Computed values

1. an O vacancy near the interface of HfO2/SiO2 on Si0.75Ge0.25(001) strained to Si, 0.3 Å into the Si0.75Ge0.25 from interface 1, the upper (001) face of Si0.75Ge0.25 against SiO2, total charge +1, reaction: Si-H-Si → Si-Si + H on a nearby anion: HSE06 + transition-state theory with a kT/h prefactor (remark: one path at one site in one model; not checked against measurements) order of magnitude, log10(k/s⁻¹), of the forward rate with zero-point vibrational energy correction at 125 °C -14.4, order of magnitude, log10(k/s⁻¹), of the forward rate with zero-point vibrational energy correction at 400 °C -3.0
2. the gas-phase reaction [GaCl2(NEt2)]2 → 2 GaCl2(NEt2): r²SCAN-D4//PBE0-D3(BJ) (remark: not checked against measurements) enthalpy change of dissociation at 298 K 236.8 kJ mol⁻¹
3. InN (space group #186), (0001) I2 intrinsic stacking fault, under 2% tensile biaxial strain in the plane, repeated every 51 Å: r²SCAN (remark: not checked against measurements) calculated BGN 0.090 eV, valence-band offset relative to the perfect crystal (positive when the edge is higher) 0.088 eV, CBM shift relative to the perfect crystal -0.002 eV
4. a-InGaZnO4 (low density, 5.53 g/cc), O atom (bonded to 2 In and 1 Zn; 2.87 Å from the defect) at an O vacancy holding one H (charge +1; as H on metal; the missing O was bonded to 2 In and 1 Ga; nearest metals In at 2.0 Å, In at 2.2 Å, Ga at 2.9 Å, Ga at 3.1 Å and Zn at 3.2 Å): HSE06 on r²SCAN geometries (remark: such values missed their lab check; a learned potential made the glass) ¹⁷O NMR quadrupolar coupling parameter C_Q 5.99 MHz
5. the reaction Mo((CH3)3CN)2(N(CH3)2)2(g) + 6 (CH3)3CNH2(g) → Mo(s) + 12 CH3CH2CH3(g) + 5 N2(g): ωB97M(2) with measured sublimation enthalpies (remark: the same calculation in ωB97M-V missed its lab check) 298 K reaction enthalpy -4.52 eV
6. HfO2 (space group Pca21), interstitial H next to interstitial O, charge 0, spin 1/2, about C1 symmetry, nucleus: Hf with 8 O at 2.07 to 2.25 Å, 2.22 Å from the atom with the most spin: PBEsol on HSE06 geometries (remark: this charge is never the stable one; the electron may be partly the host's own) local spin population from Voronoi analysis -0.006 electrons
7. Nb (space group #229), vacancy-mediated Ti diffusion, on Nb's site, paired with a vacancy of Nb: r²SCAN Bader charge on Ti at the saddle point 0.86 e, transition-state titanium magnetic moment 0.0 μ_B, saddle-point relaxation volume -9.3 Å³, minimum Ti-Nb distance at the transition state 2.81 Å
8. clean cobalt (0001) surface, tricarbonyl(trimethylenemethane)ruthenium adsorbed on a full inhibitor layer of acetylacetone (enol) (bound by Hacac → C5H7O2* + ½ H2; 2.7 per nm²), 1.47 nm² cell: optB88-vdW//r²SCAN+rVV10 (remark: not checked against measurements) molecular adsorption energy, E(surface + molecule) − E(surface) − E(molecule) -0.63 eV
9. single Hf-for-Ni substitution 0.3 Å under the mixed Ni–Si termination of NiSi(111), axes b < a < c, Hf relaxes off the site: rev-vdW-DF2 h_Hf above the clean-surface top atomic plane -0.33 Å, distance of Hf from the ideal lattice position 1.37 Å, r(Hf–nearest Si) 2.60 Å, r(Hf–nearest Ni) 2.82 Å, atoms-in-molecules (AIM) charge of hafnium 1.34 e, max. host atom displacement 1.12 Å
10. cristobalite-like GeSe2 (space group #122), Sn_{Ge}: HSE06 (remark: a charge may not be stable) maximum stable charge state, q_max 0.00 e, minimum stable charge q_min -2 e
11. clean α-Al2O3(0001), surface Al atom (bonded to 3 O, and to C of the adsorbate; 0.4 Å above the adsorbate-free surface's top heavy atom; one of 2 alike) beside intact adsorbed AlMe2(OiPr), coverage 0.73 per nm²: HSE06 ΔSCF on r²SCAN+rVV10 geometries (remark: its lab check passed, but had no case like this; at best metastable, as a reacted form is lower) Al 2p3/2 CLS relative to the substrate component 0.22 eV
12. bare Si0.5Ge0.5(100), with buckled dimers (p(2×2)), removal of one surface atom as Si(g), 1.23 nm² cell: HSE06//r²SCAN+rVV10 (remark: not checked against measurements; an upper bound; one random arrangement of the alloy) E_rem, lowest value among the sites found, any ligands sourced from the surface 5.53 eV